Simulation summary

Task: estimate the HSE06 hybrid DFT result for an O vacancy near the interface of m-HfO2(001) on a-SiO2 (0.5 Å into the monoclinic HfO2 from interface 2, total charge 0, reaction: the O vacancy + H2 → 2 H on its cations) (remark: one path at one site in one model; the start is hardly a minimum; not checked against measurements).
Answer: initial-state energy relative to the isolated neutral site and gas-phase H2 1.46 eV